Computed values

We ran r2SCAN-D4//ωB97X-D3(BJ) on gaseous Ir(OH)4F2 (remark: strong spin-orbit coupling is left out) and found that its energy of the doublet relative to the quartet is 21.3 kJ mol⁻¹.